Gd₃Ga₅O₁₂ garnet | r²SCAN+D4 | lattice constant a: 12.343 Å [observed: a = 12.383 Å (cubic, single crystal)]
MAX-phase Ti₂AlN | optB86b-vdW | volume: 13.0 Å³/atom
PrLuSe₃ (Cmcm) | DFT (PBE) | formation energy: -1.85 eV/atom
SrFe₂As₂ (I4/mmm) | r²SCAN+rVV10 (remark: in its own antiferromagnetic order) | magnetic moment: 0.00 μB/atom
CeIr2 (Fd-3m) | r²SCAN0 | formation energy: -0.94 eV/atom
wolframite-type MgWO4 (P2/c) | HSEsol (remark: the highest polar mode's) | TO phonon at Γ: 908 cm⁻¹
stibnite Sb₂S₃ (Pnma) | r2SCAN meta-GGA | electronic permittivity: 9.91 [observed: electronic permittivity 7.2 (in the basal plane, 320 K, infrared reflectance)]
antifluorite Li2Te (Fm-3m) | DFT (PBEsol) | formation energy: -1.02 eV/atom [observed: formation enthalpy -85 kcal/mol (298 K)]